Simulation summary

According to HSE06, Ca4Y4Mn2Fe3Zr3O24 (Cc) has a theoretical band gap of 2.4 eV.